Computed values

formula & system & functional & remark & transition-state energy (relative to the separated reactants) [eV] & shift of the transition-state energy by the inhibitor (inhibited less uninhibited surface, each at its best site) [eV] \\
\hline
methylated a-SiO$_2$ slab modeling SiOCH, bearing 2.8 Si-CH$_3$ groups and 1.4 OH groups per nm² & reaction O-H* + Ru(EtCp)(dmpd) → O-Ru(EtCp)* + Hdmpd (Ru(EtCp)(dmpd) = (2,4-dimethylpentadienyl)(ethylcyclopentadienyl)ruthenium) at a full inhibitor layer of butylphosphonic acid (bound by BuPO3H2 + OH* → PC4H10O3* + H2O; 0.7 per nm²), 1.45 nm² supercell & optB88-vdW//r2SCAN+rVV10 & not checked against measurements; one patch of a glass that a learned potential made; the slab may have a lower form; the top may be a constrained point on the way into the layer & 1.02 & 0.90 \\
bare TiN(100) & reaction RuO4 → RuO3* + O* at a full inhibitor layer of CF3COOH (bound by CF3COOH → C2O2F3* + ½ H2; 5.6 per nm²), 1.78 nm² cell & optB88-vdW//r2SCAN+rVV10 & not checked against measurements; other bonds change too; the inhibitors move aside, over an unknown barrier; the top may be a constrained point on the way into the layer & 1.83 & 7.89 \\